First-principles data

With r²SCAN, we obtain for orthorhombic Mg5RhAu6 in Immm, no. 71 a unscreened plasma energy of free electrons of 5.45 eV, a least unscreened plasma energy over polarisations of 4.88 eV, a plasmonic quality −ε1/ε2 at 633 nm of 0.72, a sunlight absorbed by an opaque piece of 26 %, a daylight through a 10 nm film of 21 % and a width of hyperbolic range of 0.00 eV.

Calculations on Rh2PtZn3 in P4/mmm with r²SCAN yield a unscreened plasma energy of free electrons of 5.93 eV, a least unscreened plasma energy over polarisations of 5.26 eV, a lowest plasmon of 19.24 eV, a plasmonic quality −ε1/ε2 at 633 nm of 0.15, a sunlight absorbed by an opaque piece of 37 % and a daylight through a 10 nm film of 26 %.

With r²SCAN, we obtain for Y4ZrP5 in I4/mmm a unscreened plasma energy of free electrons of 3.25 eV, a least unscreened plasma energy over polarisations of 2.56 eV, a lowest plasmon of 16.83 eV, a sunlight absorbed by an opaque piece of 61 %, a daylight through a 10 nm film of 39 % and a width of hyperbolic range of 0.00 eV.

With r²SCAN, we obtain for ScZrSi2 in Amm2 a unscreened plasma energy of free electrons of 3.38 eV, a least unscreened plasma energy over polarisations of 2.49 eV, a lowest plasmon of 17.22 eV, a sunlight absorbed by an opaque piece of 49 %, a daylight through a 10 nm film of 28 % and a width of hyperbolic range of 0.00 eV.

With r²SCAN, we obtain for tetragonal TaPt9Sn2 in P4/mmm, no. 123 a unscreened plasma energy of free electrons of 2.34 eV, a least unscreened plasma energy over polarisations of 2.07 eV, a lowest plasmon of 23.07 eV, a sunlight absorbed by an opaque piece of 43 %, a daylight through a 10 nm film of 11 % and a width of hyperbolic range of 0.00 eV.

With r²SCAN, we obtain for orthorhombic LaZn in Pnma, no. 62 a unscreened plasma energy of free electrons of 3.08 eV, a least unscreened plasma energy over polarisations of 3.02 eV, a lowest plasmon of 11.55 eV, a plasmonic quality −ε1/ε2 at 633 nm of 0.26, a sunlight absorbed by an opaque piece of 39 % and a daylight through a 10 nm film of 20 %.

Calculations on L11 NiCu in R-3m with r²SCAN yield a unscreened plasma energy of free electrons of 5.71 eV, a least unscreened plasma energy over polarisations of 5.39 eV, a plasmonic quality −ε1/ε2 at 633 nm of 0.53, a sunlight absorbed by an opaque piece of 32 %, a daylight through a 10 nm film of 24 % and a width of hyperbolic range of 0.00 eV.

Calculations on tetragonal Ca6AgIn2 in P4_2/mnm, no. 136 with r²SCAN yield a unscreened plasma energy of free electrons of 1.75 eV, a least unscreened plasma energy over polarisations of 1.38 eV, a lowest plasmon of 10.27 eV, a plasmonic quality −ε1/ε2 at 633 nm of 0.92, a sunlight absorbed by an opaque piece of 34 % and a daylight through a 10 nm film of 39 %.

With r²SCAN, we obtain for V2CoRh in P4/mmm a unscreened plasma energy of free electrons of 5.44 eV, a least unscreened plasma energy over polarisations of 4.57 eV, a lowest plasmon of 11.51 eV, a plasmonic quality −ε1/ε2 at 633 nm of 0.09, a sunlight absorbed by an opaque piece of 34 % and a daylight through a 10 nm film of 11 %.

Calculations on tetragonal Fe5ZnGa2 in I4/mmm, no. 139 with r²SCAN yield a unscreened plasma energy of free electrons of 4.75 eV, a lowest plasmon of 17.31 eV, a plasmonic quality −ε1/ε2 at 633 nm of 0.26, a sunlight absorbed by an opaque piece of 37 %, a daylight through a 10 nm film of 25 % and a width of hyperbolic range of 0.00 eV.

With r²SCAN, we obtain for rhombohedral Mg12RuIn6 in R-3, no. 148 a unscreened plasma energy of free electrons of 3.64 eV, a lowest plasmon of 11.97 eV, a plasmonic quality −ε1/ε2 at 633 nm of 0.68, a sunlight absorbed by an opaque piece of 25 %, a daylight through a 10 nm film of 14 % and a width of hyperbolic range of 0.00 eV.

Calculations on orthorhombic La2AlSi3 in Imm2, no. 44 with r²SCAN yield a unscreened plasma energy of free electrons of 3.92 eV, a least unscreened plasma energy over polarisations of 3.46 eV, a lowest plasmon of 14.08 eV, a plasmonic quality −ε1/ε2 at 633 nm of 0.07, a sunlight absorbed by an opaque piece of 43 % and a daylight through a 10 nm film of 30 %.